Computed values

| formula | symmetry | case | method | remark | result |
|---|---|---|---|---|---|
| monoclinic SrCu2Sn2 | C2/m | +2% axial strain in the [001] direction | HSE06 hybrid DFT | without LO-TO splitting | highest Γ-point phonon frequency 188 1/cm |
| tetragonal Ti4WGa3 | P4/mmm | - | GGA-PBEsol | - | mean atomic volume 15.3 Å3/atom |
| tetragonal Y2NbVO8 | I-4 | - | r2SCAN meta-GGA | - | highest zone-center phonon frequency of the computed cell 823.3 1/cm |
| orthorhombic BaCa3S4 | Cmmm | - | GGA-PBEsol | doubtful | conduction-band effective mass 0.42 m₀ |
| monoclinic Pb4SiGe5 | Cm | - | GGA-PBEsol | without LO-TO splitting | highest Γ-point phonon frequency 346 1/cm |
| CeSH | P63/mmc | on the lattice of CeSeH | DFT-LDA | - | mean density of states in a window of roughly ±0.2 eV centred on EF 2.452 states/eV per atom; degree of spin polarisation around EF 92.44 %; largest atomic spin magnetic moment 0.893 μB |
| trigonal La2Ag3NiAl2 | P3m1 | - | GGA-PBEsol | - | mean atomic volume 21.1 Å3/atom |
| hexagonal HgScAu2Si2 | P-6m2 | +4.5% equibiaxial strain in (0001) | r2SCAN+SOC | - | mean density of states in a window of roughly ±0.2 eV centred on EF 0.296 states/eV per atom; E(ε) − E(0) 39.48 meV/atom; direction-averaged in-plane stress σip (positive for tension) 6.960 GPa |